Computed values

[r²SCAN] Ta2O4(CO3) (P21/c): atomic volume = 11.6 A^3/atom
[r²SCAN+rVV10] CoAu2Te5 (cobalt gold telluride) (P-1): atomic volume = 26.3 A^3/atom
[r²SCAN] RbTiCdAs2 (rubidium titanium cadmium arsenide) (Pnma): E_f = -0.57 eV per atom
[r²SCAN+rVV10] ZnAl2SnO6 (R3): magnetic moment = 0.00 μ_B/atom
[r²SCAN] Fr3ScF6 (Fm-3m), (111) surface: IP = 6.10 eV
[r²SCAN] TaFe2Rh (P4/mmm): E_f = -0.22 eV per atom
[r²SCAN+rVV10] Cu2Hg2SnO5 (copper mercury tin oxide) (P1): ρ = 9.07 g/cm^3, energy above the lowest-energy combination of other phases = 64 meV per atom, cohesive energy E_c = 3.68 eV per atom, D(E_F) = 0.07 per eV per atom
[r²SCAN+U] vanadium dioxide(B): G = 63 GPa, E-modulus = 169 GPa